First-principles data

| Compound | Space group | Functional | Largest atomic magnetic moment [μB] | Magnetisation μ$_{0M}$ [T] | abs(P(E$_{F}$)) [%] |
|---|---|---|---|---|---|
| La$_{2}$ScGa | No. 139 | r²SCAN | 0.23 | 0.08 | 50 |